Relaxed structures from a DFT study of an extra C atom in amorphous Ti35Si22N43

They can include metastable forms, forms that only their symmetry keeps from distorting, and reference structures, such as a clean host or a free molecule. Many lattices were held, and may come from another functional. Learned potentials proposed many of the starting structures, and made any amorphous part.

A cell of the glass after its guest was taken out (50 N, 26 Si and 40 Ti atoms), relaxed in r2SCAN:
116
Lattice="11.4651 0.0231 -0.1139 0.0274 11.0748 -0.0716 -0.1102 -0.068 10.8842" pbc="T T T"
N 1.679 0.388 0.041
N 7.219 5.127 0.008
N 4.103 3.094 0.057
Si 6.57 6.773 0.114
Si 7.338 2.17 0.283
N 7.159 9.97 0.286
Ti 10.681 8.074 0.431
N 4.65 0.143 0.629
Ti 2.678 4.341 0.668
Ti 2.956 1.56 0.848
Ti 5.619 4.233 0.842
N 3.656 8.461 0.963
Ti 0.39 10.428 0.992
Si 9.532 2.353 1.09
Si 6.323 0.165 1.167
Ti 8.742 5.206 1.317
Ti 8.111 8.514 1.279
N 9.773 10.028 1.299
N 1.485 2.887 1.484
N 3.998 5.662 1.661
N 9.439 7.01 1.838
Ti 0.053 4.245 1.885
Ti 2.057 7.532 1.966
N 0.404 8.561 2.128
Ti 3.644 10.098 2.123
Ti 5.273 7.432 2.185
N 3.123 1.046 2.746
N 9.15 1.481 2.668
Si 9.981 11.047 2.712
N 5.366 3.505 2.907
N 0.73 5.927 2.86
N 7.162 8.408 2.936
N 6.312 0.163 2.96
N 0.218 0.158 3.062
N 8.134 4.716 3.078
Ti 1.26 1.849 3.193
Si 4.434 4.946 3.169
Ti 10.798 7.307 3.256
Ti 4.836 1.626 3.39
N 4.735 9.045 3.425
Ti 9.343 3.192 3.514
N 11.303 3.41 3.612
Ti 7.884 6.615 3.686
Ti 1.108 9.566 3.722
Si 6.299 9.655 3.722
N 5.605 6.097 3.785
N 2.496 7.398 3.971
N 3.075 4.619 4.111
N 9.209 10.439 4.066
Si 1.847 5.811 4.181
Ti 6.744 4.026 4.396
Ti 7.824 0.661 4.488
Si 3.582 8.551 4.615
N 2.695 9.983 4.801
N 8.008 2.623 4.856
N 9.427 6.941 4.905
N 11.332 8.813 5.026
N 4.318 1.497 5.173
N 1.618 2.304 5.348
Si 0.377 3.563 5.335
N 6.887 9.966 5.305
Si 5.712 6.608 5.439
Ti 8.961 9.078 5.38
Ti 3.383 3.246 5.584
N 0.969 5.271 5.652
N 5.465 3.62 5.898
N 4.505 7.901 5.886
Ti 2.771 0.451 6.028
Ti 11.128 7.123 6.146
N 10.641 3.274 6.382
Si 11.318 9.88 6.442
Ti 8.264 6.369 6.524
Ti 8.646 2.644 6.709
Ti 5.431 1.828 6.806
Si 5.077 4.979 6.805
Ti 6.273 8.502 6.79
N 1.124 10.948 6.92
Si 9.481 0.225 7.016
N 3.375 4.769 7.109
Si 1.858 5.518 7.202
Ti 7.175 10.693 7.246
N 8.214 4.526 7.266
Ti 0.027 1.597 7.404
N 1.767 7.191 7.434
N 8.199 8.577 7.422
N 9.951 6.539 7.714
Ti 3.692 8.254 7.756
N 11.16 8.77 7.811
Ti 10.173 4.592 7.897
Si 4.488 10.912 7.899
Si 3.241 1.985 8.141
N 0.817 4.761 8.387
N 5.728 5.007 8.394
Si 9.604 8.102 8.367
N 5.444 9.424 8.46
Si 7.334 1.554 8.794
Si 5.554 6.746 8.768
Si 1.102 8.064 8.783
Ti 1.966 10.971 8.871
Si 1.396 3.141 8.991
Si 9.625 2.215 9.149
Si 10.728 0.013 9.199
Ti 7.413 4.091 9.152
Ti 4.03 4.2 9.216
N 2.441 9.06 9.177
Ti 7.147 8.749 9.484
Ti 4.971 1.549 9.998
N 2.656 5.49 9.981
N 9.113 8.397 9.988
Si 0.866 5.509 10.061
N 0.465 7.205 10.14
Ti 4.213 9.543 10.175
Si 10.168 4.246 10.396
Ti 8.85 10.963 10.638
Ti 0.188 1.978 10.833
Ti 3.899 6.742 10.771

A cell of the glass with one added C atom (1 C, 50 N, 26 Si and 40 Ti atoms), relaxed in r2SCAN:
117
Lattice="11.4651 0.0231 -0.1139 0.0274 11.0748 -0.0716 -0.1102 -0.068 10.8842" pbc="T T T"
Ti 3.989 6.809 -0.034
N 1.688 0.335 0.092
N 4.077 3.11 0.091
N 7.223 5.029 0.054
Si 7.398 2.109 0.187
Si 6.574 6.668 0.173
N 7.149 9.866 0.238
Ti 10.733 8.055 0.537
N 4.648 0.181 0.641
Ti 2.665 4.338 0.715
Ti 2.94 1.57 0.885
Ti 5.593 4.199 0.889
N 3.667 8.479 1.028
Si 6.351 0.122 1.055
Ti 0.359 10.495 1.077
Si 9.518 2.243 1.157
Ti 8.161 8.44 1.204
Ti 8.735 5.193 1.368
N 9.756 9.991 1.39
N 1.461 2.893 1.52
N 3.975 5.674 1.706
N 9.493 7.004 1.934
Ti 0.03 4.251 1.956
Ti 2.119 7.599 2.052
N 0.468 8.624 2.175
Ti 3.635 10.155 2.175
Ti 5.288 7.405 2.26
N 6.394 0.134 2.813
N 3.113 1.053 2.776
N 9.12 1.427 2.755
N 7.161 8.328 2.846
Si 9.937 10.978 2.835
N 5.336 3.516 2.902
N 0.728 5.939 2.88
N 0.176 0.177 3.144
Ti 1.256 1.875 3.228
N 8.126 4.726 3.159
Si 4.384 4.948 3.22
Ti 10.88 7.348 3.341
Ti 4.903 1.599 3.398
Ti 9.331 3.191 3.546
N 4.756 9.129 3.488
Si 6.4 9.65 3.544
N 11.275 3.429 3.681
Ti 8.118 6.655 3.713
Ti 1.142 9.643 3.786
N 5.474 6.109 3.902
N 2.502 7.332 4.047
N 2.998 4.532 4.077
Si 1.825 5.758 4.209
N 9.134 10.336 4.153
Ti 6.685 3.929 4.347
Ti 7.763 0.718 4.426
Si 3.504 8.544 4.591
N 8.025 2.618 4.927
N 2.78 10.084 4.875
N 9.66 6.759 4.973
N 4.268 1.469 5.24
N 0.005 8.788 5.204
N 6.776 10.067 5.19
N 1.575 2.358 5.431
Si 0.345 3.592 5.409
N 7.233 7.359 5.415
Ti 4.803 10.556 5.407
Si 5.612 6.871 5.483
Ti 8.54 9.009 5.457
Ti 3.447 3.225 5.597
N 0.97 5.285 5.704
N 5.47 3.728 5.893
N 4.495 8.139 5.902
Ti 2.503 0.673 6.112
Ti 11.23 7.154 6.193
N 10.625 3.286 6.474
Si 11.219 9.889 6.473
Ti 8.448 6.386 6.636
Ti 8.663 2.708 6.748
Ti 5.551 1.908 6.814
Si 5.085 5.097 6.815
N 1.011 10.982 6.968
N 3.398 4.805 7.126
Si 9.304 0.147 7.172
Si 1.884 5.531 7.242
Ti 6.966 10.34 7.211
Ti 11.352 1.608 7.383
N 8.264 4.566 7.355
N 1.813 7.202 7.468
N 8.218 8.505 7.592
N 10.061 6.55 7.811
Ti 3.869 8.294 7.78
N 11.191 8.798 7.867
Si 4.466 10.983 7.911
Ti 10.219 4.586 8.044
Si 3.268 2.035 8.173
N 0.841 4.771 8.426
N 5.75 5.005 8.403
Si 9.66 8.12 8.472
Si 7.313 1.392 8.684
C 5.457 9.571 8.652
Si 1.155 8.089 8.8
Si 5.472 6.693 8.895
Ti 1.925 -0.04 8.984
Si 1.381 3.133 9.021
Si 10.717 0.014 9.249
Ti 7.375 4.014 9.184
Ti 4.032 4.239 9.239
N 2.496 9.095 9.157
Si 9.537 2.175 9.252
Ti 7.073 8.578 9.404
Ti 4.997 1.6 10.021
N 2.64 5.498 10.049
Si 0.857 5.542 10.09
N 9.157 8.453 10.094
N 0.511 7.254 10.179
Ti 4.146 9.616 10.231
Si 10.213 4.25 10.491
Ti 8.87 10.746 10.639
Ti 0.175 1.98 10.86

A cell of the glass after its guest was taken out (50 N, 26 Si and 40 Ti atoms), relaxed in r2SCAN:
116
Lattice="11.4651 0.0231 -0.1139 0.0274 11.0748 -0.0716 -0.1102 -0.068 10.8842" pbc="T T T"
N 7.192 5.044 0.034
Ti 3.994 6.807 -0.008
N 1.675 0.392 0.119
N 4.061 3.099 0.113
Si 6.562 6.701 0.132
Si 7.375 2.107 0.205
N 7.059 9.915 0.206
Ti 10.671 8.053 0.491
Ti 2.653 4.34 0.719
N 4.572 0.201 0.755
Ti 5.589 4.2 0.901
Ti 2.935 1.578 0.956
Ti 0.357 10.439 1.019
Si 6.293 0.157 1.093
Si 9.509 2.269 1.147
N 3.635 8.462 1.078
Ti 8.106 8.464 1.164
Ti 8.71 5.206 1.342
N 9.753 9.979 1.307
N 1.441 2.904 1.533
N 4.002 5.64 1.72
Ti 0 4.252 1.94
N 9.452 7.013 1.908
Ti 2.073 7.563 2.06
N 0.433 8.599 2.139
Ti 5.287 7.403 2.275
Ti 3.607 10.136 2.26
N 9.121 1.414 2.749
Si 9.95 10.964 2.739
N 7.159 8.378 2.841
N 6.359 0.18 2.859
N 3.084 1.102 2.881
N 0.722 5.929 2.891
N 5.347 3.493 2.963
N 0.175 0.182 3.051
N 8.083 4.716 3.102
Si 4.383 4.926 3.247
Ti 1.194 1.895 3.253
Ti 10.844 7.332 3.302
Ti 4.84 1.602 3.462
Ti 9.294 3.193 3.528
N 4.763 9.082 3.517
Si 6.369 9.686 3.556
N 11.244 3.454 3.684
Ti 8.046 6.639 3.704
Ti 1.137 9.637 3.733
N 5.476 6.104 3.924
N 2.538 7.291 4.024
N 9.185 10.257 4.045
N 3.003 4.503 4.119
Si 1.831 5.737 4.212
Ti 7.922 0.676 4.418
Ti 6.7 4.021 4.407
Si 3.497 8.513 4.605
N 2.789 10.056 4.836
N 7.932 2.625 4.882
N 9.632 6.754 4.943
N 0.05 8.762 5.185
N 6.801 10.142 5.172
N 4.412 1.348 5.348
Ti 8.556 8.929 5.341
N 1.534 2.361 5.444
Si 0.323 3.627 5.406
N 7.2 7.399 5.402
Si 5.595 6.879 5.51
Ti 3.474 3.231 5.698
N 0.964 5.31 5.71
Ti 4.838 10.383 5.661
N 4.463 8.145 5.948
Ti 2.482 0.688 5.954
N 5.476 3.679 5.989
Ti 11.197 7.148 6.168
Si 11.366 9.891 6.439
N 10.615 3.336 6.474
Ti 8.416 6.354 6.59
Si 9.541 0.23 6.722
Ti 8.655 2.63 6.731
Si 5.098 5.099 6.849
Ti 5.498 1.863 6.976
N 1.185 10.923 7.018
N 3.396 4.817 7.13
Ti 7.358 10.431 7.103
N 8.224 4.543 7.323
Si 1.879 5.552 7.256
Ti -0.008 1.639 7.443
N 1.812 7.223 7.488
N 8.24 8.59 7.503
N 10.014 6.556 7.779
Ti 3.807 8.343 7.847
N 11.174 8.806 7.831
Ti 10.179 4.592 8.014
Si 3.25 1.939 8.185
Si 5.072 10.633 8.223
N 0.832 4.776 8.43
N 5.735 5.091 8.443
Si 9.63 8.139 8.417
Si 7.333 1.322 8.758
Si 1.12 8.103 8.805
Si 5.47 6.829 8.894
Ti 1.866 -0.028 9.024
Si 1.424 3.147 9.03
Si 10.686 0.023 9.146
Si 9.566 2.179 9.205
Ti 7.326 4.014 9.155
Ti 4.025 4.21 9.245
N 2.441 9.138 9.205
Ti 7.064 8.763 9.351
N 9.089 8.45 10.034
Ti 4.967 1.573 10.067
Si 0.86 5.54 10.091
N 2.648 5.497 10.058
N 0.472 7.242 10.159
Ti 4.028 9.647 10.362
Si 10.179 4.223 10.466
Ti 8.866 10.817 10.595
Ti 0.175 1.982 10.863

A cell of the glass with one added C atom (1 C, 50 N, 26 Si and 40 Ti atoms), relaxed in r2SCAN:
117
Lattice="11.0478 -0.1079 -0.0498 -0.1122 11.6351 0.0535 -0.0484 0.055 11.3222" pbc="T T T"
Si 8.09 5.746 0.015
N 3.334 6.083 0.015
N 8.733 0.731 0.213
N 3.958 10.194 0.161
N 8.203 7.438 0.438
Ti 5.891 3.176 0.508
Si 6.711 8.411 0.491
N 4.052 3.573 0.685
Si 10.848 4.678 0.751
N 5.11 1.19 1.013
Ti 3.208 1.841 1.06
N 9.112 4.814 1.11
Si 0.369 7.024 1.297
Si 3.636 5.086 1.393
Ti 9.887 8.884 1.401
Ti 9.647 0.573 1.865
Si 1.323 3.412 1.991
N 3.53 8.192 1.958
N 2.173 11.091 1.952
N 6.271 8.382 2.12
Ti 3.929 10.231 2.175
N 4.96 5.762 2.311
N 10.562 10.52 2.347
N 6.608 3.31 2.36
Ti 9.142 6.506 2.423
N 2.395 4.738 2.591
Si 4.932 7.455 2.619
Ti 1.733 8.647 2.703
Ti 5.355 1.638 2.903
N 9.8 2.209 2.879
Ti 8.626 3.841 3.042
N 8.209 11.536 3.043
Si 0.905 11.446 3.092
Si 6.131 4.797 3.173
N 9.058 8.321 3.228
N 5.237 11.175 3.196
N 3.551 2.016 3.371
Ti 0.748 5.713 3.527
Si 0.419 2.069 3.708
Si 6.769 11.308 3.87
Ti 7.085 8.166 3.99
Ti 9.235 10.129 4.006
N 9.702 5.583 4.086
N 3.028 9.557 4.112
N 1.416 7.375 4.208
N 5.13 7.766 4.319
Ti 2.861 3.786 4.394
N 6.771 1.259 4.479
Ti 8.851 1.532 4.514
N 7.055 9.939 4.848
Ti 4.813 9.847 4.965
Ti 3.151 1.109 5.141
N 8.521 3.389 5.057
Ti 7.734 5.291 5.119
Ti 9.582 7.522 5.095
Ti 3.261 7.655 5.082
Si 1.697 10.375 5.052
N 1.148 4.434 5.27
Si 5.174 4.49 5.347
N 3.812 5.616 5.568
N 7.67 7.288 5.827
N 4.759 0.023 5.926
Si 5.828 1.393 5.888
Ti 10.465 4.913 5.912
N 9.625 9.533 5.916
C 4.651 2.802 6.013
Si 0.956 7.391 5.989
Ti 0.809 2.587 6.29
Ti 5.635 7.028 6.255
Si 9.645 11.385 6.364
N 4.17 8.852 6.507
Ti 7.765 9.123 6.701
Ti 2.318 5.361 6.874
Si 1.244 0.113 6.975
Ti 8.511 3.013 7.04
N 6.948 1.434 7.207
Si 3.184 2.874 7.198
N 10.461 3.396 7.231
Ti 0.083 9.352 7.198
Si 6.557 4.691 7.336
Ti 4.496 10.665 7.646
Ti 8.327 6.445 7.73
Si 7.54 11.554 7.741
N 6.411 10.219 7.8
Si -0.088 6.795 7.988
Ti 3.305 7.909 7.979
N 5.237 7.204 8.236
Ti 5.51 2.357 8.488
N 8.124 8.258 8.58
N 5.409 4.353 8.66
N 2.934 5.957 8.654
Si 2.136 10.18 8.662
Ti 2.796 1.015 8.952
Ti 10.246 4.377 8.986
N 4.688 0.499 9.057
Ti 6.226 8.624 9.08
N 8.22 0.167 9.247
N 8.939 2.953 9.31
Ti 7.374 4.187 9.522
N 8.772 5.723 9.728
Ti 4.77 5.962 9.74
Si 10.906 10.048 9.838
Ti 9.498 7.787 9.926
Si 8.207 1.655 10.105
Ti 1.716 6.008 10.146
N 6.588 2.311 10.209
N 0.4 4.59 10.527
Si 8.211 10.889 10.745
N 2.396 1.134 10.81
N 5.471 7.757 10.761
Si 1.115 8.427 10.788
N 9.447 9.738 10.861
Ti 5.143 11.555 10.915
N 6.519 5.018 11.138
N 6.725 10.079 11.052
Ti 3.594 8.217 11.267
Ti 1.995 10.902 11.29

A cell of the glass with one added C atom (1 C, 50 N, 26 Si and 40 Ti atoms), relaxed in r2SCAN:
117
Lattice="11.0478 -0.1079 -0.0498 -0.1122 11.6351 0.0535 -0.0484 0.055 11.3222" pbc="T T T"
N 3.269 6.166 0.04
Si 8.11 5.797 0.091
N 8.728 0.773 0.231
N 3.944 10.228 0.2
Ti 5.878 3.276 0.496
N 8.194 7.494 0.5
Si 6.674 8.45 0.542
N 4.027 3.656 0.62
Si 10.83 4.684 0.718
N 5.175 1.235 0.976
Ti 3.253 1.932 1.04
N 9.127 4.808 1.148
Si 3.539 5.133 1.385
Si 0.347 6.957 1.399
Ti 9.833 8.827 1.374
Ti 9.622 0.57 1.886
Si 1.25 3.408 1.89
N 3.45 8.257 2.037
N 2.126 11.007 2.049
N 6.17 8.51 2.146
Ti 3.938 10.211 2.202
N 4.81 5.832 2.324
N 10.476 10.459 2.346
N 6.468 3.382 2.432
N 2.315 4.725 2.562
Ti 9.188 6.418 2.637
Si 4.876 7.523 2.646
Ti 1.628 8.734 2.646
Ti 5.428 1.621 2.838
N 9.76 2.281 2.822
N 8.252 -0.054 2.985
Ti 8.436 3.775 2.958
Si 0.792 11.387 3.123
N 3.597 1.922 3.152
Si 5.922 4.869 3.189
N 7.374 5.791 3.287
N 9.093 8.279 3.295
N 5.137 11.242 3.353
Si 0.313 1.982 3.664
Ti 0.88 5.759 3.751
Si 6.745 11.343 3.94
Ti 7.152 7.999 4.019
Ti 9.144 10.127 4.027
Ti 2.548 3.32 4.123
N 9.941 5.668 4.318
N 1.435 7.526 4.264
N 5.133 7.777 4.347
N 3.068 9.854 4.31
Ti 3.446 0.415 4.517
N 6.762 1.294 4.547
Ti 8.844 1.56 4.527
N 7.108 9.917 4.809
N 8.449 3.404 5
Ti 3.266 7.815 5.132
Ti 5.003 9.758 5.051
Si 1.522 10.267 5.103
Ti 8.006 5.314 5.163
Ti 9.722 7.63 5.191
N 1.26 4.309 5.328
Si 4.883 4.564 5.396
N 3.9 5.978 5.749
Si 5.763 1.374 5.944
C 7.762 7.284 5.903
N 9.688 9.62 5.944
N 4.732 11.544 6.013
Ti 10.676 5.038 6.14
Si 1.049 7.41 6.149
Ti 0.768 2.533 6.235
Ti 5.638 7.071 6.333
Si 3.729 2.624 6.446
Si 9.614 11.438 6.384
N 4.223 8.846 6.591
Ti 7.818 9.152 6.73
Ti 2.46 5.324 6.827
Si 1.511 0.099 6.952
Ti 8.502 3.048 7.045
N 6.949 1.456 7.22
N 10.533 3.382 7.243
Si 6.456 4.708 7.288
Ti 0.109 9.425 7.309
Ti 4.498 10.636 7.68
Ti 8.344 6.468 7.805
N 6.407 10.223 7.846
Si 7.525 11.567 7.765
Ti 3.292 7.881 8.034
Si -0.072 6.916 8.154
N 5.249 7.231 8.315
Ti 5.61 2.414 8.502
N 8.119 8.292 8.645
N 5.411 4.378 8.716
N 2.917 5.897 8.671
Si 2.177 10.171 8.768
Ti 2.891 1.059 8.97
Ti 10.22 4.39 9.009
N 4.729 0.528 9.079
Ti 6.264 8.649 9.146
N 8.187 0.211 9.273
N 8.933 2.983 9.303
Ti 7.361 4.244 9.544
N 8.773 5.761 9.79
Ti 4.733 5.994 9.786
Ti 9.489 7.837 9.978
Si -0.127 10.184 9.961
Si 8.203 1.698 10.127
Ti 1.678 6.052 10.147
N 6.607 2.389 10.26
N 0.4 4.592 10.502
N 2.427 1.171 10.805
N 5.443 7.784 10.811
Si 8.192 10.93 10.765
N 9.428 9.79 10.881
Ti 5.144 11.56 10.928
Si 1.031 8.461 11.018
N 6.714 10.102 11.062
N 6.541 5.074 11.195
Ti 3.554 8.255 11.274
Ti 1.998 10.948 11.347

A cell of the glass after its guest was taken out (50 N, 26 Si and 40 Ti atoms), relaxed in r2SCAN:
116
Lattice="11.0478 -0.1079 -0.0498 -0.1122 11.6351 0.0535 -0.0484 0.055 11.3222" pbc="T T T"
Si 8.123 5.795 0.092
N 3.305 6.166 0.063
N 8.707 0.766 0.213
N 3.926 10.221 0.217
Ti 5.904 3.273 0.521
N 8.192 7.498 0.477
Si 6.673 8.445 0.524
N 4.053 3.646 0.614
Si 10.83 4.697 0.754
N 5.195 1.233 0.984
Ti 3.277 1.92 1.035
N 9.125 4.83 1.174
Ti 9.866 8.878 1.336
Si 3.563 5.116 1.392
Si 0.346 6.982 1.392
Ti 9.563 0.63 1.893
Si 1.255 3.391 1.892
N 3.426 8.233 2.049
N 6.164 8.486 2.132
N 2.117 11.034 2.051
Ti 3.917 10.197 2.218
N 4.824 5.817 2.334
N 10.442 10.553 2.291
N 6.492 3.402 2.467
N 2.333 4.707 2.557
Ti 9.148 6.473 2.631
Si 4.859 7.509 2.641
Ti 1.625 8.745 2.678
Ti 5.439 1.623 2.852
N 9.741 2.318 2.866
N 8.202 -0.007 2.981
Ti 8.457 3.846 3.032
Si 0.766 11.425 3.096
N 3.601 1.926 3.15
Si 5.925 4.876 3.233
N 9.075 8.348 3.184
N 7.352 5.853 3.382
N 5.115 11.227 3.37
Si 0.303 2.008 3.686
Ti 0.866 5.742 3.711
Ti 7.133 8.008 3.965
Ti 9.111 10.15 3.996
Si 6.721 11.341 3.961
Ti 2.556 3.322 4.123
N 9.973 5.671 4.293
N 1.311 7.529 4.304
N 5.106 7.785 4.332
N 3.017 9.831 4.314
Ti 3.442 0.386 4.496
N 6.727 1.29 4.58
Ti 8.795 1.606 4.553
N 7.112 9.895 4.797
Ti 10.117 7.738 4.932
N 8.434 3.485 5.04
Ti 3.219 7.818 5.101
Ti 5.011 9.727 5.086
Si 1.461 10.277 5.081
Ti 8.104 5.464 5.236
N 1.268 4.349 5.317
Si 4.909 4.547 5.428
N 3.904 5.966 5.727
N 9.672 9.565 5.902
Si 5.725 1.355 5.974
N 4.671 11.536 6.036
Ti 0.806 2.565 6.232
Ti 10.694 5.093 6.171
Ti 5.503 7.069 6.34
Si 1.114 7.371 6.309
Si 9.613 11.41 6.353
Si 3.719 2.628 6.457
N 4.173 8.809 6.594
Ti 7.805 9.133 6.7
Ti 2.513 5.266 6.838
Si 1.38 0.088 6.95
Ti 8.525 3.071 7.04
N 6.936 1.451 7.224
N 10.579 3.4 7.252
Si 6.525 4.794 7.292
Ti 0.057 9.388 7.334
Ti 4.5 10.602 7.708
Si 7.532 11.554 7.735
N 6.429 10.188 7.785
Ti 8.515 6.361 7.864
Ti 3.226 7.877 8.054
Si 0.037 6.918 8.32
N 5.215 7.208 8.298
Ti 5.613 2.417 8.51
N 8.082 8.178 8.474
N 5.465 4.397 8.692
N 2.949 5.823 8.693
Si 2.139 10.188 8.736
Ti 2.884 1.039 8.955
Ti 10.265 4.31 9.033
N 4.728 0.507 9.069
Ti 6.244 8.605 9.112
N 8.168 0.196 9.252
N 8.942 2.956 9.297
Ti 7.372 4.237 9.55
N 8.81 5.743 9.801
Ti 4.741 5.981 9.791
Si 10.903 10.08 9.891
Ti 9.476 7.844 9.973
Si 8.188 1.681 10.109
Ti 1.716 6.007 10.172
N 6.604 2.391 10.255
N 0.417 4.565 10.549
N 2.455 1.157 10.796
N 5.447 7.778 10.792
N 9.4 9.785 10.831
Si 8.171 10.928 10.751
Ti 5.125 11.544 10.931
Si 1.033 8.444 10.967
N 6.698 10.104 11.063
N 6.557 5.071 11.195
Ti 3.55 8.239 11.268
Ti 1.988 10.942 11.347

A cell of the glass after its guest was taken out (50 N, 26 Si and 40 Ti atoms), relaxed in r2SCAN:
116
Lattice="11.0478 -0.1079 -0.0498 -0.1122 11.6351 0.0535 -0.0484 0.055 11.3222" pbc="T T T"
Si 8.116 5.809 0.085
N 3.301 6.156 0.057
N 8.719 0.751 0.226
N 3.926 10.199 0.243
Ti 5.936 3.272 0.534
N 8.161 7.506 0.486
Si 6.648 8.452 0.54
N 4.079 3.643 0.604
Si 10.837 4.783 0.789
N 5.213 1.236 0.998
Ti 3.306 1.926 1.039
N 9.13 4.872 1.171
Si 0.402 7.164 1.184
Si 3.579 5.106 1.379
Ti 9.817 8.907 1.404
Ti 9.543 0.647 1.919
Si 1.24 3.383 1.874
N 2.08 11.005 2.022
N 3.393 8.22 2.062
N 6.129 8.498 2.144
Ti 3.887 10.186 2.244
N 4.823 5.815 2.335
N 10.408 10.573 2.324
N 6.52 3.412 2.478
N 2.342 4.693 2.525
Ti 9.132 6.487 2.586
Si 4.837 7.504 2.656
Ti 1.613 8.674 2.798
Ti 5.444 1.638 2.869
N 9.74 2.327 2.897
N 8.183 0.007 3.001
Ti 8.516 3.909 3.095
Si 0.76 11.424 3.089
N 3.592 1.927 3.152
Si 5.938 4.881 3.229
N 9.051 8.35 3.209
N 7.343 5.888 3.385
N 5.101 11.232 3.377
Ti 0.816 5.715 3.542
Si 0.316 2.017 3.692
Ti 7.111 8.008 3.976
Ti 9.085 10.148 4.028
Si 6.703 11.346 3.979
Ti 2.561 3.349 4.116
N 9.924 5.637 4.233
N 1.317 7.427 4.332
N 5.089 7.782 4.344
N 3.012 9.824 4.314
Ti 3.449 0.401 4.514
N 6.715 1.297 4.598
Ti 8.785 1.622 4.57
N 7.098 9.9 4.82
Ti 10.072 7.694 4.96
N 8.437 3.49 5.084
Ti 3.216 7.805 5.141
Ti 4.996 9.726 5.101
Si 1.456 10.288 5.081
N 1.248 4.373 5.284
Ti 8.05 5.477 5.256
Si 4.922 4.548 5.431
N 3.902 5.955 5.739
N 9.675 9.555 5.91
Si 5.727 1.354 6
Ti 10.675 5.07 6.12
N 4.667 11.535 6.055
Ti 0.82 2.578 6.225
Si 1.097 7.33 6.287
Si 9.62 11.41 6.349
Ti 5.495 7.067 6.36
Si 3.723 2.63 6.462
N 4.174 8.802 6.614
Ti 7.811 9.117 6.716
Ti 2.51 5.237 6.84
Si 1.288 0.09 6.954
Ti 8.53 3.063 7.067
N 6.952 1.436 7.239
N 10.6 3.409 7.258
Si 6.526 4.771 7.31
Ti 0.069 9.361 7.338
Ti 4.526 10.594 7.723
N 6.448 10.175 7.804
Si 7.552 11.542 7.75
Ti 8.509 6.351 7.875
Ti 3.193 7.859 8.075
Si 0.031 6.896 8.303
N 5.212 7.201 8.311
Ti 5.631 2.408 8.527
N 8.089 8.162 8.514
N 5.467 4.382 8.704
N 2.959 5.797 8.685
Si 2.168 10.227 8.681
Ti 2.901 1.037 8.934
Ti 10.28 4.307 9.045
N 4.748 0.504 9.071
Ti 6.249 8.591 9.124
N 8.199 0.177 9.266
N 8.969 2.941 9.309
Ti 7.394 4.227 9.557
N 8.827 5.741 9.81
Ti 4.751 5.969 9.795
Si 10.858 10.207 9.881
Ti 9.499 7.854 9.988
Si 8.212 1.667 10.119
Ti 1.721 5.984 10.157
N 6.632 2.385 10.271
Si 1.218 8.501 10.276
N 0.417 4.578 10.587
N 2.521 1.127 10.794
N 5.427 7.787 10.802
Si 8.176 10.912 10.772
N 9.422 9.768 10.864
Ti 5.105 11.544 10.947
N 6.695 10.107 11.078
N 6.557 5.074 11.187
Ti 3.534 8.218 11.286
Ti 2.001 10.934 11.327
